1. the gas-phase dissociative electron attachment e⁻ + WCl3(OH) → WCl2(OH)⁻ + Cl: PBE0-D3(BJ)//ωB97X-D3(BJ) (remark: not checked against measurements; a ground state's spin is unsure) 0 K thermochemical threshold energy 2.66 eV
2. loss of one Pd atom from Pd(O2CH) to give O2CH in the gas phase: B2GP-PLYP-D3(BJ)//ωB97X-D3(BJ) (remark: not checked against measurements) bond cleavage energy at 0 K 3.03 eV
3. Mo (110), bare, inhibitor layer of aniline (bound by aniline → C6H6N* + ½ H2), surface cell area 1.54 nm²: rev-vdW-DF2//r2SCAN+rVV10 (remark: r2SCAN+rVV10 missed its lab check on layers' densities and losses) saturation coverage θ_sat (filled until no sites remain or further molecules gain over 2.0 eV less than the first) 2.6 molecules per nm²
4. aluminum-doped tetragonal HfO2 (space group P42/nmc) with Al on 12.5% of its cation sites and compensating vacancies on 3.12% of its O sites, polar-phase (001) in-plane lattice, ε∥ = +2%, this phase in its lowest-energy epitaxial orientation, single quasirandom Hf28Al4O62 supercell: DFT (PBEsol) (remark: the same calculation in r2SCAN+rVV10 missed its lab check; the tetragonal cell is distorted, and is tetragonal only on average) mean strain-clamped static permittivity, electronic plus ionic 27.6, clamped out-of-plane static dielectric constant with the c axis lying in the film plane 29.0, lowest principal static dielectric constant at constant strain 19.4, intermediate principal static κ at fixed strain 27.3, ε_max^S (static, largest principal value) 36.2
5. amorphous In-Zn-O with In:Zn = 1:3, O atom (bonded to 2 In and 2 Zn; 3.54 Å from the defect) at an O vacancy holding one H (charge +1; as H on metal; the missing O was bonded to 1 In and 3 Zn; nearest metals Zn at 1.9 Å, Zn at 1.9 Å, Zn at 2.5 Å, In at 2.7 Å and In at 3.3 Å): LAK on r2SCAN geometries (remark: such values missed their lab check; a learned potential made the glass; the structure isn't a minimum in HSE06) ¹⁷O quadrupolar coupling constant C_Q -0.89 MHz
6. gas-phase dissociative ionization e⁻ + SiCl3(OiPr) → SiCl3⁺ + OiPr + 2 e⁻: r2SCAN-D4//ωB97X-D3(BJ) (remark: not checked against measurements) 0 K thermochemical threshold energy 12.75 eV
7. interstitial fluorine in amorphous indium gallium zinc oxide (In:Ga:Zn = 1:2:1), fluoride site in the -1 state, F bound to 2 Ga (1.90, 2.10 Å), EF at the CB edge, ref. ½F2: HSE06 (relaxed in HSE06) (remark: a learned potential made the glass; not checked against measurements; one site in one model; includes a lasting rearrangement of the glass) formation energy in charge state -1 -3.42 eV
8. model native oxide of Cu: Cu2O(100), bridging OH coverage 5.6 per nm², MoCl5 adsorbed on a full inhibitor layer of aniline (bound by aniline + OH* → C6H6N* + H2O; 4.2 per nm²), less one molecule per cell,, surface cell area 1.43 nm²: r2SCAN+rVV10 (remark: the adsorbed precursor is ionized, so this holds only at about one per cell) d(Cl_mol···H_inh), shortest 2.49 Å, shortest Cl–H distance between the molecule and the surface (Cl in the molecule, H in the surface) 2.20 Å, Mo height of the precursor above the pristine layer's top heavy atom -0.9 Å, total Bader charge of the adsorbed molecule -0.89 e
9. cubic ZnSe, boron at the zinc position, charge +1: PBEsol (partly with r2SCAN force constants) + T-matrix (remark: not checked against measurements; the defect's scattering is probably a little low; a weak resonance can come from the cell's size) phonon-scattering resonance frequency f_res 3.0 THz
10. amorphous In-Ga-O with In:Ga = 1:1, O atom (neighbours Ga at 1.87 Å (which has 4 O), Ga at 1.92 Å (4 O), In at 2.32 Å (6 O); 1.72 Å from the defect) at an O vacancy (charge +1; the missing O was bonded to 3 Ga; nearest metals Ga at 1.8 Å, Ga at 2.0 Å, Ga at 2.5 Å, In at 3.4 Å and Ga at 3.9 Å): HSE06 on r2SCAN geometries (remark: not checked against measurements; a learned potential made the glass; it may ionize in a larger cell; this form is never the stable one in HSE06) ¹⁷O isotropic hfcc -101 MHz, smallest-magnitude ¹⁷O A-tensor principal component -92.0 MHz, intermediate-magnitude principal component of the oxygen-17 hyperfine interaction -93.0 MHz, ¹⁷O hyperfine principal value (largest in magnitude) -118 MHz
11. extra hydrogen atom in an interstitial position near the (001) Si/SiO2 boundary (atomistic model 2), d = 0.1 Å into Si from interface 2, 2-fold Si coordination for q = +1, 1-fold for q = -1: hybrid DFT (HSE06) (remark: one site in one model; includes a wider rearrangement of the stack; this method missed its lab check; includes rebonding) vertical charge transition level above the Si VBM (charge 0 → +1) 0.01 eV, reorganization energy in the final charge state, q = 0 → +1 0.94 eV, configuration-coordinate difference ΔQ between the +1 and 0 charge states 14.5 amu^½ Å
12. reaction cyclo[C(CH2CH3)CH2CHCHCHCH]* → PhEt* + H* on Ru(10-11), PhEt: ethylbenzene: harmonic transition-state theory on RPBE//rev-vdW-DF2 decadic logarithm of the forward rate coefficient in s⁻¹ at 200 °C 11.6, decadic logarithm of the forward rate coefficient in s⁻¹ at 300 °C 11.9, decadic logarithm of the forward rate coefficient in s⁻¹ at 400 °C 12.1, log10 of the reverse rate constant in s⁻¹ at 300 °C, per site at unit coverages 4.7
13. the gas-phase dissociative electron attachment e⁻ + AlMe(NEt2) → Al(NEt2) + CH3⁻: CCSD(T)//ωB97X-D3(BJ) (remark: not checked against measurements) 0 K thermochemical threshold energy 1.61 eV
14. the reaction CH3CH2CH2C* → CH3CH2CHC* + H* on Si-terminated CoSi2(111): RPBE//rev-vdW-DF2 reaction barrier measured from the adsorbed reactant 0.82 eV
15. a-InGaZnO4 (low density, 4.75 g/cc), O atom (of a hydroxyl; neighbours Ga at 1.93 Å (which has 4 O), Zn at 2.18 Å (4 O); H at 0.975 Å; 0.98 Å from the defect) at interstitial H (charge +1; as a hydroxyl; nearest metals Ga at 2.4 Å, Zn at 2.5 Å, Zn at 2.7 Å, Zn at 2.7 Å and Zn at 3.2 Å), convolved with a 1 eV broadening function, energies calibrated on the observed peak of ZnO: r2SCAN with half a core hole (remark: not checked against measurements; a learned potential made the glass) O K-edge XAS peak cross-section (1st of 2 peaks) 1.07 Mb, O K-edge XANES peak height (absolute cross section, 2nd of 2 peaks) 1.49 Mb
16. the gas-phase dissociative ionization e⁻ + AlHI → AlH⁺ + I + 2 e⁻: ωB97M-V//ωB97X-D3(BJ) (remark: not checked against measurements) 0 K thermochemical threshold energy 10.19 eV